DFT results

| formula | system | theory | remark | result |
|---|---|---|---|---|
| clean copper (111) surface | HfCl4 adsorbed on a full inhibitor layer of 1,2-ethanedithiol (bound by ethanedithiol → C2H5S2* + ½ H2; 6.1 per nm²), A = 1.48 nm² per cell | transition-state theory on rev-vdW-DF2//r2SCAN+rVV10 | not checked against measurements; with estimated vibrations | E_a(molecular desorption, 250 °C) in the Arrhenius rate law 0.58 eV; log10 of the rate coefficient for molecular desorption in s⁻¹ at 150 °C 9.9; log10 of the rate coefficient for molecular desorption in s⁻¹ at 250 °C 11.2; log10 of the rate coefficient for molecular desorption in s⁻¹ at 350 °C 12.1 |
| amorphous HfO2 with 6.7 OH per nm² | diethylzinc adsorbed, 1.19 nm² cell | transition-state theory on ωB97M-V//r2SCAN+rVV10 | not checked against measurements; one patch of a glass that a learned potential made | E_a(molecular desorption, 250 °C) in the Arrhenius rate law 1.01 eV; log10 of the rate coefficient for molecular desorption in s⁻¹ at 150 °C 5.2; log10 of the rate coefficient for molecular desorption in s⁻¹ at 250 °C 7.5; log10 of the rate coefficient for molecular desorption in s⁻¹ at 350 °C 9.1; log10 of the rate coefficient for molecular desorption in s⁻¹ at 450 °C 10.1 |
| clean TiN (100) facet | tris(cyclopentadienyl)lanthanum adsorbed on a full inhibitor layer of butanethiol (bound by BuSH → C4H9S* + ½ H2; 5.6 per nm²), A = 1.78 nm² per cell | transition-state theory on optB88-vdW//r2SCAN+rVV10 | not checked against measurements; the reference layer relaxed to a lower form; with estimated vibrations | E_a(molecular desorption, 250 °C) in the Arrhenius rate law 0.79 eV; log10 of the rate coefficient for molecular desorption in s⁻¹ at 150 °C 8.1; log10 of the rate coefficient for molecular desorption in s⁻¹ at 250 °C 10.0; log10 of the rate coefficient for molecular desorption in s⁻¹ at 350 °C 11.2 |
| amorphous SiO2 with 4.1 OH/nm² | bis(1-dimethylamino-2-propoxo)copper adsorbed on a full inhibitor layer of (dimethylamino)trimethylsilane (bound by SiMe3(NMe2) + H* → SiC3H9* + C2H7N; 2.8 per nm²), less one molecule per cell,, A = 1.45 nm² per cell | transition-state theory on ωB97M-V//r2SCAN+rVV10 | not checked against measurements; one patch of a glass that a learned potential made; the slab has a lower form; with estimated vibrations | E_a(molecular desorption, 250 °C) in the Arrhenius rate law 1.14 eV; log10 of the rate coefficient for molecular desorption in s⁻¹ at 150 °C 5.4; log10 of the rate coefficient for molecular desorption in s⁻¹ at 250 °C 8.0; log10 of the rate coefficient for molecular desorption in s⁻¹ at 350 °C 9.8 |
| clean ruthenium (0001) surface | H2O adsorbed on a full inhibitor layer of isopropanol (bound by iPrOH → C3H7O* + ½ H2; 3.8 per nm²), A = 1.57 nm² per cell | transition-state theory on rev-vdW-DF2//r2SCAN+rVV10 | r2SCAN+rVV10 missed its lab check on layers' densities and losses; includes a rearrangement of the surface | E_a(molecular desorption, 250 °C) in the Arrhenius rate law 0.44 eV; log10 of the rate coefficient for molecular desorption in s⁻¹ at 150 °C 11.6; log10 of the rate coefficient for molecular desorption in s⁻¹ at 250 °C 12.6 |
| clean tungsten (110) surface | tris(methylcyclopentadienyl)yttrium adsorbed on a full inhibitor layer of (dimethylamino)trimethylsilane (bound by SiMe3(NMe2) → SiC5H14N* + ½ H2; 2.0 per nm²), less one molecule per cell,, A = 1.48 nm² per cell | transition-state theory on rev-vdW-DF2//r2SCAN+rVV10 | not checked against measurements; with estimated vibrations | E_a(molecular desorption, 250 °C) in the Arrhenius rate law 2.40 eV; log10 of the rate coefficient for molecular desorption in s⁻¹ at 150 °C -8.8; log10 of the rate coefficient for molecular desorption in s⁻¹ at 250 °C -3.3; log10 of the rate coefficient for molecular desorption in s⁻¹ at 350 °C 0.4 |
| bare Ir(111) | tricarbonyl(trimethylenemethane)ruthenium adsorbed on a full inhibitor layer of aniline (bound by aniline → aniline*; 1.3 per nm²), less one molecule per cell,, 1.59 nm² cell | transition-state theory on optB88-vdW//r2SCAN+rVV10 | not checked against measurements; with estimated vibrations | E_a(molecular desorption, 250 °C) in the Arrhenius rate law 2.77 eV; log10 of the rate coefficient for molecular desorption in s⁻¹ at 150 °C -14.1; log10 of the rate coefficient for molecular desorption in s⁻¹ at 250 °C -7.8; log10 of the rate coefficient for molecular desorption in s⁻¹ at 350 °C -3.5 |